First-principles data

Formula & Symmetry & Case & Theory & Remark & Result \\
\hline
amorphous In-Zn oxide (In:Zn = 5:1) & - & In atom (bonded to 6 O; 3.83 Å from the defect) at an O vacancy (charge 0; the missing O was bonded to 3 In; nearest metals In at 1.5 Å, In at 1.9 Å, In at 2.7 Å, In at 2.8 Å and Zn at 2.9 Å) & r2SCAN & not checked against measurements; a learned potential made the glass; with the core hole its sign may differ & initial-state In 1s binding-energy shift (relative to its element's mean in the defect-free film) -0.07 eV; initial-state In 1s binding-energy shift (relative to the same atom without the defect) 0.31 eV \\
low quartz (silica) & - & defect pair of a substitutional hafnium impurity at the silicon site and a substitutional sulfur impurity at the oxygen site, charge +1, spin 1/2, about C1 symmetry, nucleus: S with 1 Si at 2.13 Å and 1 Hf at 2.74 Å, part of the defect and with the most spin & PBEsol on HSE06 geometries & - & quadrupole coupling eQVzz/h of ³³S -35.8 MHz; net spin on the atom (in its Voronoi cell) 0.807 electrons \\
CoCl2(10-14) surface with one added formula unit of CoCl2 & - & reaction Co(NH3)* + NH3(g) → Co(NH3)2* at the added Co atom (originally bonded to 4 Cl), 1.49 nm² surface cell & r²SCAN+rVV10 & not checked against measurements & reaction energy of the ligand's uptake -0.97 eV \\
lithium fluoride (LiF) & Fm-3m & (001)[110] shear loading, all other σij = 0 & PBEsol & not checked against measurements & engineering shear strain at the peak stress 22.6 % \\